DFT results

One impact of a neutral 25 eV N atom on monoclinic-phase HfO2(-111) without adsorbates (incidence along the surface normal, lateral distance 0.80 Å to the O atom 1.2 Å below the top and 1.59 Å to the Hf atom 1.2 Å below the top, slab temperature 0 K, at peak projectile force) was studied in RPBE on r²SCAN geometries (remark: not checked against measurements; one trajectory, not a mean), where its potential energy (relative to the slab at rest and the projectile far away) equals 9.59 eV.
Within RPBE on r²SCAN geometries, one impact of a neutral 25 eV Ar atom on Mo(110), with half a layer of O in threefold hollows (2×1) (incident along the normal, aimed at a point 0.1 Å from the middle of the widest gap between the top atoms, on a line that passes 1.57 Å from Mo 0.1 Å below the top and 1.60 Å from Mo 0.1 Å below the top, slab at 0 K, at the moment of the greatest force on the projectile) (remark: not checked against measurements; one trajectory, not a mean) is found to have a potential energy (relative to the slab at rest and the projectile far away) of 14.80 eV.
One impact of a neutral 5 eV F atom on Si(100)-(2×1), with one Br on each dimer atom (incident along the normal, on a line that passes 0.93 Å from Br 2.1 Å above the top and 0.70 Å from Si at the top, slab at 0 K, at the moment of the greatest force on the projectile) was studied in r2SCAN meta-GGA (remark: not checked against measurements; one trajectory, not a mean), where its potential energy (relative to the slab at rest and the projectile far away) equals 2.39 eV.
One impact of a neutral 5 eV Cl atom on rearranged form of amorphous Si3N4 with NH2 and NH (incident along the normal, aimed at a point 0.1 Å from the highest Si atom, on a line that passes 0.60 Å from H 0.7 Å above the top and 0.66 Å from N at the top, slab at 0 K, at the moment of the greatest force on the projectile) was studied in RPBE on r²SCAN geometries (remark: not checked against measurements; one trajectory, not a mean; a learned potential made the glass), where its potential energy (relative to the slab at rest and the projectile far away) equals 3.56 eV.
Within r2SCAN meta-GGA, one impact of a neutral 35 eV Ar atom on GaN(0001) with 75% of a monolayer of Cl, counted per top Ga atom (polar angle 0°, aim offset 0.1 Å from the middle of the largest open gap between the top atoms, incoming line 0.89 Å from Ga (0.1 Å below top) and 0.96 Å from N (0.7 Å below top), 0 K substrate, at the moment the projectile feels the largest force) (remark: not checked against measurements; one trajectory, not a mean) is found to have a potential energy (relative to the slab at rest and the projectile far away) of 16.22 eV.
Within PBEsol on r²SCAN geometries, one impact of a neutral 25 eV Ar atom on bare TiN(100) (incident along the normal, on a line that passes 1.08 Å from N at the top and 1.12 Å from Ti 0.2 Å below the top, slab at 0 K, at the moment of the greatest force on the projectile) (remark: not checked against measurements; one trajectory, not a mean) is found to have a potential energy (relative to the slab at rest and the projectile far away) of 12.86 eV.
Within r²SCAN+rVV10 on r²SCAN geometries, one impact of a neutral 25 eV Ar atom on initially bare W(110), after adding 14.2 F per nm² (incident along the normal, aimed at a point 0.1 Å from the highest atom, which is F, on a line that passes 0.08 Å from F 1.6 Å above the top and 1.37 Å from W at the top, slab at 0 K, at the moment of the greatest force on the projectile) (remark: not checked against measurements; one trajectory, not a mean) is found to have a potential energy (relative to the slab at rest and the projectile far away) of 10.63 eV.
One impact of a neutral 25 eV Ar atom on α-cristobalite SiO2(101) with 4.9 single silanols per nm², after adding 2.5 HF per nm² (normal incidence, aimed 0.1 Å from the highest Si atom, on a line passing 0.65 Å from an F 0.4 Å above the top and 0.10 Å from an Si 1.1 Å below the top, slab at 0 K, at the moment of greatest force on the projectile) was studied in r2SCAN meta-GGA (remark: not checked against measurements; one trajectory, not a mean), where its potential energy (relative to the slab at rest and the projectile far away) equals 8.17 eV.
One impact of a neutral 15 eV Ar atom on free sheet of graphene (impinging along the normal, 0.1 Å off the middle of the widest gap between top atoms, lateral distances 1.32 Å and 1.36 Å to two C atoms at the top, 0 K slab, when the force on the projectile peaks) was studied in r2SCAN meta-GGA (remark: not checked against measurements; one trajectory, not a mean), where its potential energy (relative to the slab at rest and the projectile far away) equals 9.72 eV.
Within RPBE on r²SCAN geometries, one impact of a neutral 50 eV Ar atom on Si0.5Ge0.5(100)-(2×1), with one Cl on each dimer atom (incident at 75° from the normal, on a line that passes 1.96 Å from Cl 2.0 Å above the top and 1.78 Å from Cl 1.9 Å above the top, slab at 0 K, at the moment of the greatest force on the projectile) (remark: not checked against measurements; one trajectory, not a mean) is found to have a potential energy (relative to the slab at rest and the projectile far away) of 3.03 eV.
Within r2SCAN meta-GGA, one impact of a neutral 25 eV Ar atom on amorphous Al2O3 with no surface termination (incidence along the surface normal, lateral distance 0.83 Å to the O atom 1.5 Å below the top and 1.21 Å to the Al atom 1.9 Å below the top, slab temperature 0 K, at peak projectile force) (remark: not checked against measurements; one trajectory, not a mean; a learned potential made the glass) is found to have a potential energy (relative to the slab at rest and the projectile far away) of 8.65 eV.
Within RPBE on r²SCAN geometries, one impact of a neutral 15 eV Ar atom on freestanding 1L h-BN (incident along the normal, on a line that passes 0.71 Å from B at the top and 0.73 Å from N at the top, slab at 0 K, at the moment of the greatest force on the projectile) (remark: not checked against measurements; one trajectory, not a mean) is found to have a potential energy (relative to the slab at rest and the projectile far away) of 7.71 eV.